Simulation summary

| Formula | Symmetry | System | Functional | Remark | Defect formation enthalpy ΔHf [eV] |
|---|---|---|---|---|---|
| BaIrPdO6 | P312 | neutral H interstitial, 27-atom cell, from the pure elements | PBEsol | - | -1.2 |
| VW2CN2 | P-6m2 | neutral N_C center, relative to the pure elements, supercell of 24 atoms | BLYP | doubtful: it includes the strain energy of another functional's geometry | 0.4 |
| Ga3AlN3As | Pm | neutral V_N center (site 4 of 6), relative to the pure elements, supercell of 32 atoms | r2SCAN+D4 | doubtful: it includes the strain energy of another functional's geometry | 2.7 |
| Mg7ZnO8 | P4/mmm | neutral O vacancy (site 1 of 4), 32-atom cell, from the pure elements | PBEsol | - | 6.0 |
| Al7As4Sb3 | Imm2 | neutral Al_Sb center (site 2 of 2), relative to the pure elements, supercell of 28 atoms | PBEsol+D3(BJ) | doubtful: it includes the strain energy of another functional's geometry | 2.7 |
| ordered Ge0.125Si0.875 | Pmma | neutral Ge_Si center (site 2 of 5), 32-atom simulation cell, Si-rich chemical potentials | PBEsol | - | 0.0 |
| Ba3ZrTi2O9 | P-3m1 | neutral F_i center, relative to the pure elements, supercell of 30 atoms | SevenNet-0+D3(BJ) (machine-learned potential) | - | 1.0 |
| In8Te3Se3S2 | Pm | neutral In_Te center (site 2 of 3), relative to the pure elements, supercell of 32 atoms | rVV10 | - | 1.7 |